First-principles data

When TlCuF5 (C2/c) is calculated with r2SCAN+U, the mean Bader basin volume V_Bader of Tl is 14.9 Å^3, the mean Bader basin volume V_Bader of Cu is 8.8 Å^3 and the mean Bader basin volume V_Bader of F is 15.2 Å^3. When Cs3La2YTe6 (C2/m) is calculated with r2SCAN+rVV10, the distance between the nearest yttrium and tellurium atoms is 3.12 angstrom, the distance between the nearest lanthanum and tellurium atoms is 3.24 angstrom and the distance between the nearest cesium and tellurium atoms is 3.78 angstrom. When ordered CaSn₀.₅Ge₀.₅ (P2₁/m) is calculated with DFT (r2SCAN), the lightness (L*) is 73, the CIELAB a* is -4, the b* coordinate in CIELAB colour space is 1 and the C* value in CIELAB color space is 4. When CrMn₅Ru₂ (C2) is calculated with DFT (r2SCAN), the mean Bader effective charge QB of Cr is 0.44 e, the mean Bader effective charge QB of Mn is 0.34 e and the mean Bader effective charge QB of Ru is -1.06 e. We ran DFT (r2SCAN) on RbKPuO₄ (Cmcm) and found that its ΔE to next VB (same spin) is 0.80 eV. We ran DFT (r2SCAN) on Sc₃Fe (Cmcm) and found that its distance between the nearest scandium and iron atoms is 2.63 angstrom. When SrMn₂(P₂O₇)₂ (P1̄) is calculated with r2SCAN+U, the elastic constant C24 is 5.6 GPa, the elastic constant C25 is -14.8 GPa, the elastic constant C26 is 1.0 GPa, the elastic constant C34 is -15.9 GPa, the elastic constant C35 is -8.8 GPa and the elastic constant C36 is 15.7 GPa. When Ca2IrZn3Ga4 (P-4m2) is calculated with DFT (r2SCAN), the resistivity–mean free path product along the worst axis is 32.2 ×10⁻¹⁶ Ω m². We ran r2SCAN+rVV10 on Cs₃TmY₂S₆ (C2/m) and found that its volume is 28.3 Å³ per atom. We ran DFT (r2SCAN) on Co₄Ga₃Ge (P4/mmm) and found that its formation energy per atom is -0.12 eV atom⁻¹. When BaCrThN₄ (P2₁/m) is calculated with DFT (r2SCAN), the average electron effective mass is 1.80 m_e. When Rb₂CdSnBr₆ (R3̄) is calculated with r2SCAN+rVV10 shifted to the HSE06 gap, the calculated blueshift of the absorption onset from the bandgap is 0.66 eV, the lowest photon energy with direct absorption coefficient α_dir ≥ 10 μm⁻¹ is 2.96 eV, the 589 nm absorption coefficient due to k-conserving transitions is 0.00 per μm and the ideal solar cell efficiency for a 0.5 μm thick absorber with direct absorption only is 4.0 %. We ran r2SCAN+rVV10 on CsCeP₂S₆ (P2₁/c) and found that its cohesive energy per atom is 4.25 eV atom⁻¹ and its ρ is 3.38 g/cc. When Y₂Fe₂RhIr₂B₄ (Fmmm) is calculated with DFT (r2SCAN), the electric field gradient (EFG) Vzz at boron nuclei is 0.87 ×10²¹ V/m², the η of the EFG at B is 0.26, the modulus of the boron nuclear quadrupole coupling e²Qq/h is 0.858 MHz and the max. NQR freq. (B) is 0.434 MHz. When Hf₃Si (Pm3̄n) is calculated with DFT (r2SCAN), the modulus of rigidity (G) is 58.5 GPa, the Young's modulus of elasticity is 151 GPa, the Poisson coefficient is 0.29, the ρ is 12.1 g/cc, the B is 123 GPa and the universal elastic anisotropy (AU) is 0.70. We ran r2SCAN+rVV10 shifted to the HSE06 gap on Ba₂ZrSe₄ (I4/mmm) and found that its calculated blueshift of the absorption onset from the bandgap is 0.32 eV, its lowest photon energy with direct absorption coefficient α_dir ≥ 10 μm⁻¹ is 2.24 eV, its 589 nm absorption coefficient due to k-conserving transitions is 7.4 per μm and its ideal solar cell efficiency for a 0.5 μm thick absorber with direct absorption only is 19.7 %. We ran DFT (r2SCAN) on FeCu₆Zn₁₂ (R3̄) and found that its mean Bader basin volume V_Bader of Fe is 11.4 Å^3, its mean Bader basin volume V_Bader of Cu is 12.9 Å^3 and its mean Bader basin volume V_Bader of Zn is 13.5 Å^3. When HfCrP (Pnma) is calculated with DFT (r2SCAN), the modulus of the chromium nuclear quadrupole coupling e²Qq/h is 5.96 MHz, the max. NQR freq. (Cr) is 3.21 MHz, the electric field gradient (EFG) Vzz at phosphorus nuclei is 1.35 ×10²¹ V/m² and the η of the EFG at P is 0.66. When Cu₁₁Zn (P2/m) is calculated with DFT (r2SCAN), the resistivity–mean free path product along the worst axis is 8.08 ×10⁻¹⁶ Ω m². We ran hybrid DFT (HSE06) on CsRbOsO₄ (I4̄) and found that its calculated minimum direct energy gap is 3.06 eV, its calculated fundamental gap including spin–orbit effects is 2.83 eV and its calculated Eg^dir (with SOC) is 2.93 eV. We ran hybrid DFT (HSE06) on C₁₂H₁₀Br₂CdN₄S₄ (P2₁2₁2) and found that its calculated minimum direct energy gap is 3.52 eV and its calculated fundamental gap including spin–orbit effects is 3.34 eV. We ran DFT (r2SCAN) on Ni₈Al₂As (Immm) and found that its electric field gradient (EFG) Vzz at aluminum nuclei is -0.68 ×10²¹ V/m², its η of the EFG at Al is 0.03, its modulus of the aluminum nuclear quadrupole coupling e²Qq/h is 2.40 MHz, its max. NQR freq. (Al) is 0.719 MHz, its electric field gradient (EFG) Vzz at arsenic nuclei is 10.2 ×10²¹ V/m² and its η of the EFG at As is 0.04. We ran DFT (r2SCAN) on CaY₂Zn (P4mm) and found that its modulus of the zinc nuclear quadrupole coupling e²Qq/h is 2.05 MHz and its max. NQR freq. (Zn) is 0.614 MHz. When rhombohedral B₁₃C₂ is calculated with DFT (r2SCAN), the imaginary part of the interband dielectric function at 0.5 eV is 36, the imaginary part of the interband dielectric function at 0.75 eV is 10, the imaginary part of the interband dielectric function at 1 eV is 3.7, the imaginary part of the interband dielectric function at 1.25 eV is 3.0, the imaginary part of the interband dielectric function at 1.5 eV is 2.7 and the imaginary part of the interband dielectric function at 2 eV is 1.2. When Ti₁₂SnBi₃ (Pmmm) is calculated with DFT (r2SCAN), the d ln μ/d ln V of the magnetic moment μ is 1.57 and the B is 108 GPa. We ran DFT (r2SCAN) on Ca₂HoTaO₆ (P2₁/c) (remark: 4f levels left out) and found that its slope of Eg versus pressure is 11.5 meV/GPa, its calculated volume deformation potential of the band gap aV is -1.79 eV, its calculated aV (lowest direct gap) is -1.59 eV and its B is 157 GPa. When ZnFeSi₂O₆ (C2/c) is calculated with r2SCAN+U, the n-type DOS effective mass is 0.47 m_e, the Nc at room temperature is 8e+18 cm^-3, the ΔE to next CB (same spin) is 0.83 eV, the m*_DOS,h is 17 m_e, the effective valence band density of states (300 K) is 1.7e+21 cm^-3 and the ΔE to next VB (same spin) is 0.00 eV. When CuSbOTe (Pbcm) is calculated with DFT (r2SCAN), the Cu 3d partial density of states at the Fermi level per eV per Cu atom is 0.034, the Sb 5s partial density of states at the Fermi level per eV per Sb atom is 0.005, the Sb 5p partial density of states at the Fermi level per eV per Sb atom is 0.019, the O 2p partial density of states at the Fermi level per eV per O atom is 0.005, the Te 5s partial density of states at the Fermi level per eV per Te atom is 0.001 and the Te 5p partial density of states at the Fermi level per eV per Te atom is 0.084. When YMgNi₄Sn₂ (R3̄m) is calculated with DFT (r2SCAN), the real part ε1 of the complex permittivity for 633 nm light is -4.7 and the imaginary relative permittivity (2nk) at 633 nm is 12. When Sr₂Ir₄Ga₃Sn (P4̄m2) is calculated with DFT (r2SCAN), the lightness (L*) is 82, the CIELAB a* is -1, the b* coordinate in CIELAB colour space is 4 and the C* value in CIELAB color space is 5. We ran DFT (r2SCAN) on Y₂CuSn (Amm2) and found that its B0 is 70 GPa. When Ti8CO4 (P-4m2) is calculated with DFT (r2SCAN), the mean Bader effective charge QB of Ti is 1.04 e, the mean Bader effective charge QB of C is -2.19 e and the mean Bader effective charge QB of O is -1.53 e.